Simulation summary

Fe<sub>9</sub>O<sub>24</sub>Ti<sub>7</sub> in P1; r2SCAN+U (remark: the magnetic order is undecided); largest atomic moment 3.93 μB; magnetisation 0.77 T; lead of parallel spins over the best other order -32 meV per magnetic atom
Mn2Co3Ga in Cmmm; DFT-r2SCAN; largest atomic moment 3.30 μB; magnetisation 0.00 T; size of the spin polarisation at Fermi level 0.00 %; lead of parallel spins over the best other order -9 meV per magnetic atom
Ca<sub>5</sub>FGe<sub>3</sub> in I4/mcm; DFT-r2SCAN; largest atomic moment 0.09 μB; magnetisation 0.05 T; size of the spin polarisation at Fermi level 39 %; lead of parallel spins over the best other order 8 meV per magnetic atom
C<sub>5</sub>Hf<sub>4</sub>U in R-3m; DFT-r2SCAN; largest atomic moment 1.09 μB; magnetisation 0.00 T; size of the spin polarisation at Fermi level 0.00 %; lead of parallel spins over the best other order -6 meV per magnetic atom
Te<sub>5</sub>V in Cmcm; r2SCAN+rVV10; largest atomic moment 1.61 μB; magnetisation 0.00 T; size of the spin polarisation at Fermi level 0.00 %; lead of parallel spins over the best other order -10 meV per magnetic atom
ZnMnO3 in R-3; DFT-r2SCAN (remark: the magnetic order is undecided); largest atomic moment 2.52 μB; magnetisation 0.72 T; lead of parallel spins over the best other order 0.0 meV per magnetic atom
Lu2Co2Zn in Cmmm; DFT-r2SCAN; largest atomic moment 1.41 μB; magnetisation 0.00 T; size of the spin polarisation at Fermi level 0.00 %; lead of parallel spins over the best other order -31 meV per magnetic atom
NiO<sub>24</sub>P<sub>6</sub>V<sub>4</sub> in P-1; r2SCAN+U; largest atomic moment 1.73 μB; magnetisation 0.00 T; lead of parallel spins over the best other order -4 meV per magnetic atom
CuFeNa<sub>2</sub>O<sub>4</sub> in P2/m; DFT-HSE06 (remark: the magnetic order is undecided); largest atomic moment 3.78 μB; magnetisation 0.56 T; lead of parallel spins over the best other order 80 meV per magnetic atom
B<sub>2</sub>Fe<sub>5</sub>Ge in I4/mcm; DFT-r2SCAN; largest atomic moment 2.63 μB; magnetisation 1.65 T; size of the spin polarisation at Fermi level 44 %; lead of parallel spins over the best other order 23 meV per magnetic atom
PaHfCo2 in I4/mmm; DFT-r2SCAN; largest atomic moment 1.39 μB; magnetisation 0.00 T; size of the spin polarisation at Fermi level 0.00 %; lead of parallel spins over the best other order -15 meV per magnetic atom
TlGdW2O8 in C2/c; r2SCAN+U (remark: the magnetic order is undecided); largest atomic moment 6.87 μB; magnetisation 0.00 T; lead of parallel spins over the best other order 0.0 meV per magnetic atom
CrTe<sub>4</sub>Ti<sub>2</sub> in C2/m; DFT-r2SCAN; largest atomic moment 3.63 μB; magnetisation 0.39 T; size of the spin polarisation at Fermi level 100 %; lead of parallel spins over the best other order 16 meV per magnetic atom
F<sub>5</sub>MgMn in C2/c; r2SCAN+U; largest atomic moment 3.26 μB; magnetisation 0.00 T; lead of parallel spins over the best other order -1 meV per magnetic atom
Co<sub>13</sub>Fe<sub>4</sub>Sm<sub>2</sub> in R3m; DFT-r2SCAN (remark: 4f moments left out); largest atomic moment 3.00 μB; magnetisation 1.51 T; size of the spin polarisation at Fermi level 62 %; lead of parallel spins over the best other order 84 meV per magnetic atom
Fe<sub>2</sub>GeNi<sub>8</sub> in C2/m; DFT-r2SCAN; largest atomic moment 3.08 μB; magnetisation 1.01 T; size of the spin polarisation at Fermi level 49 %; lead of parallel spins over the best other order 10 meV per magnetic atom